First-principles data

Formula & Symmetry & System & Method & Mean outward NN displacement Δr around the defect [Å] & Greatest distance moved by any host atom [Å] \\
\hline
tetragonal PtNiSi2 & P4mm & neutral V_Si (next to 4 Ni, 2 Pt and 4 Si), 32-atom supercell & DFT (PBEsol) & -0.002 & 0.113 \\
Sn2SiGeO8 & Immm & neutral Si-on-Sn antisite, 24-atom cell & DFT (PBEsol) & -0.158 & 0.206 \\
trigonal MgHg2N2 & P-3m1 & neutral V_N, 35-atom supercell & r2SCAN meta-GGA & 0.001 & 0.234 \\
CoNiSi & F-43m & neutral Ni-on-Co antisite, 24-atom cell & DFT (PBE) & 0.039 & 0.039 \\
monoclinic GaAlAsSb & Pm & neutral As_Sb (site 3 of 4), 32-atom supercell & DFT (PBEsol) & -0.117 & 0.172 \\
α-LiAlO2 & R-3m & neutral Li vacancy, under -0.75% of biaxial strain in the (0001) plane ({111} on the underlying cubic axes), 28-atom cell & DFT (PBEsol) & 0.048 & 0.060 \\
monoclinic Na3BiO4 & P2/c & neutral V_Na (site 3 of 3), 32-atom supercell & r2SCAN meta-GGA & 0.088 & 0.219 \\
rhombohedral GaAl3N2As2 & R3m & neutral Ga_As (next to 4 Al), 32-atom supercell & DFT (PBEsol) & 0.019 & 0.095 \\
LiPt6Zn & P4/mmm & neutral Pt vacancy (next to 2 Li, 8 Pt and 2 Zn), 32-atom cell & DFT (PBEsol) & -0.041 & 0.090 \\
orthorhombic HfPdSi & Pnma & neutral Pd_Hf, 24-atom supercell & DFT (PBE) & -0.018 & 0.080 \\
hexagonal ordered W0.5Mo0.5Ru3 & P-6m2 & neutral W_Ru (site 1 of 2), 24-atom supercell & DFT (PBEsol) & 0.019 & 0.100 \\
hexagonal ordered W0.5Mo0.5Se2 & P-6m2 & neutral V_Se (next to 3 Mo), 24-atom supercell & rev-vdW-DF2 & -0.045 & 0.054 \\
rhombohedral Pb2HfZrO6 & R3m & neutral V_Pb (site 2 of 2), 30-atom supercell & DFT (PBE) & 0.160 & 0.161 \\
monoclinic Ga2AlAs3 & P21 & neutral Ga_Al, 24-atom supercell & r2SCAN meta-GGA & 0.003 & 0.005 \\
orthorhombic WO2 (tungsten(IV) oxide) & Cmcm & neutral V_W, 24-atom supercell & DFT (PBEsol) & 0.250 & 0.325 \\
monoclinic Ga5AlN6 & Cm & neutral V_N (site 2 of 6), 36-atom supercell & DFT (PBE) & -0.056 & 0.074 \\
tetragonal ZrTaC2 & P4/mmm & neutral V_C (next to 2 Ta and 4 Zr), 32-atom supercell & DFT (PBE) & 0.080 & 0.151 \\
monoclinic MgZn4S4Se & Cm & neutral V_S (site 4 of 4), 30-atom supercell & DFT (PBEsol) & -0.218 & 0.567 \\
GeSiN2O & Cm & neutral Ge vacancy, 30-atom cell & DFT (PBEsol) & -0.081 & 0.456 \\
rhombohedral ordered Ge0.9Sn0.1 & R3m & neutral V_Ge (site 6 of 9), 30-atom supercell & DFT (PBEsol) & -0.368 & 0.520 \\
trigonal Ga2AlPAs2 & P3m1 & neutral Ga_As (next to 4 Ga), 24-atom supercell & DFT (PBEsol) & 0.015 & 0.059 \\
monoclinic Ga6N5P & Cm & neutral V_N (site 2 of 5), 24-atom supercell & r2SCAN meta-GGA & -0.085 & 0.404 \\
orthorhombic ZnSe2O5 (zinc diselenite) & Pbcn & neutral V_O (site 2 of 3), 32-atom supercell & DFT (PBEsol) & -0.116 & 0.194 \\
orthorhombic Mg3Hf3Tl2 & Amm2 & neutral V_Tl (site 1 of 2), 32-atom supercell & DFT-LDA & -0.032 & 0.240 \\
trigonal GaAlNAs & P3m1 & neutral V_N (next to 1 Al), 36-atom supercell & DFT (PBE) & -0.651 & 0.651 \\
anhydrite (anhydrous calcium sulfate) & Cmcm & neutral V_O (site 2 of 2), 36-atom supercell & DFT (PBEsol) & -0.203 & 0.211 \\
orthorhombic Ba2SnTiO6 & Amm2 & neutral V_O (next to 1 Sn and 1 Ti), 30-atom supercell & DFT (PBEsol) & -0.095 & 0.383 \\
monoclinic ordered Zr0.25Ti0.75O2 & Pm & neutral V_O (site 8 of 8), 24-atom supercell & DFT (PBEsol) & -0.041 & 0.356 \\
C49 TiSi2 & Cmcm & neutral Ti vacancy, 30-atom cell & r2SCAN meta-GGA & -0.091 & 0.162 \\
tetragonal InGa2P2Sb & I-4m2 & neutral V_Sb, 30-atom supercell & DFT (PBEsol) & -0.488 & 0.591 \\
orthorhombic ordered Sc0.5Al0.5N & Pmmm & neutral V_Al, 64-atom supercell under +1.6% (100) biaxial strain ({110} of the parent cubic lattice) & DFT (PBEsol) & 0.249 & 0.281 \\
InGaAl2O6 & R3 & neutral In-on-Al antisite (site 1 of 2), 40-atom cell & DFT (PBEsol) & 0.160 & 0.224 \\